When thermal atomic layer deposition of Mo on Mo(110) from Mo(CO)₆ and H₂, with Mo(CO)₆ dosed first (doses: 10 Pa for 2 s then 100 Pa for 10 s, with 5 s purges) is calculated with a mean-field microkinetic model on RPBE//rev-vdW-DF2 (worse than guessing on published processes) (remark: this model missed its lab check; the model has no sink for the precursor's carbon, so any that stays limits growth; saturation is unsure, as dense layers rebuild the surface; unlimited, CVD-like growth from an endless supply of gas, with solid C favoured), the net growth per cycle of molybdenum at a deposition temperature of 100 °C is 280 atoms/nm², the net growth per cycle of molybdenum at a deposition temperature of 200 °C is 23000 atoms/nm² and the net growth per cycle of molybdenum at a deposition temperature of 300 °C is 870 atoms/nm².